Computed values

| Crystal | System | Functional | Remark | Stable charge state for E_F at the 4H-SiC conduction band minimum [e] |
|---|---|---|---|---|
| interstitial C near the interface of SiO2 with the polar 4H-SiC faces, (0001) and (000-1) | 2.1 Å into the amorphous SiO2 from interface 1, the Si face, (0001), of 4H-SiC against SiO2, bonded to 1 O at charge +2, bonded to 1 H + 1 O + 1 Si at charge -1 | TASK | one site in one model; shallow levels aren't counted; its rebonding leaves an atom further out short of a bond; the defect moves or rebonds away from this site; its depth differs with its charge | 0.00 |